Calculated properties

Task: estimate the r2SCAN meta-GGA result for Ca5PN5 (space group Pbcm).
Answer: calculated density 3.13 g/cc, energy relative to competing phases -32 meV/atom and cohesive energy per atom 4.62 eV per atom

Task: estimate the G0W0 from r²SCAN, with spin-orbit coupling where it matters, averaged at 300 K, over all directions result for SrLa2O4 (space group Cmce) (start: r²SCAN, carriers: holes).
Answer: avg. m_h* at the G0W0 level 1.96 m_0